DFT (r2SCAN) predicts that WHfMgO6 in No. 146 has a shear modulus of elasticity of 78 GPa and an E-modulus of 196 GPa.
DFT (r2SCAN) gives AlScY2O in No. 123 a shear modulus of elasticity of 60 GPa and an E-modulus of 147 GPa.
DFT-PBEsol predicts that Nb4As3Se in No. 187 has a shear modulus of elasticity of 106 GPa and an E-modulus of 265 GPa.
DFT (r2SCAN) gives CdLu2O4 in No. 227 a shear modulus of elasticity of 56 GPa and an E-modulus of 147 GPa.
DFT-PBEsol predicts that GaInTi5C3 in No. 160 has a shear modulus of elasticity of 120 GPa and an E-modulus of 288 GPa.
DFT (r2SCAN) predicts that MgYLuS4 in No. 74 has a shear modulus of elasticity of 28 GPa and an E-modulus of 73 GPa.
DFT (r2SCAN) predicts that Nb9Ge2Sb in No. 165 has a shear modulus of elasticity of 72 GPa and an E-modulus of 191 GPa.
DFT (r2SCAN) gives ZnCaSrP2 in No. 36 a shear modulus of elasticity of 30 GPa and an E-modulus of 73 GPa.
DFT (r2SCAN) predicts that NbTi4CN4 in No. 194 has a shear modulus of elasticity of 199 GPa and an E-modulus of 487 GPa.
r2SCAN+rVV10 gives Mg2ZrS3 in P-3m1 a shear modulus of elasticity of 63 GPa and an E-modulus of 157 GPa.
DFT-PBEsol predicts that Ir4CaB4 in No. 86 has a shear modulus of elasticity of 76 GPa and an E-modulus of 206 GPa.
DFT (r2SCAN) predicts that RuAsP in No. 31 has a shear modulus of elasticity of 134 GPa and an E-modulus of 321 GPa.